Calculated properties

Compound	Space group	System	Theory	Uniaxial stress, positive in tension [GPa]
TiSnBa2O6	Amm2	uniaxially strained by +3% along [010], zero transverse strain	PBEsol	6.748